DFT results

| formula | system | method | remark | core-level Hf 4f7/2 binding-energy shift (relative to the substrate's own line) [eV] |
|---|---|---|---|---|
| hydroxylated monoclinic HfO2(-111) surface (2.3 terminal OH/nm², 2.3 bridging OH/nm²) | surface Hf atom (bonded to 6 O and H, and to C of the adsorbate; 1.6 Å below the adsorbate-free surface's top heavy atom) beside intact adsorbed ZnEt2, coverage 0.76 per nm² | HSE06 ΔSCF on r²SCAN+rVV10 geometries | its lab check passed, but had no case like this; less sure for a transition metal in a compound | 0.10 |